With DFT-HSE06, we obtain for tetragonal ScLa2Te2S2 [I4/mmm, no. 139] (remark: doubtful: it includes the strain energy of another functional's geometry) a formation enthalpy of -1.97 eV atom⁻¹.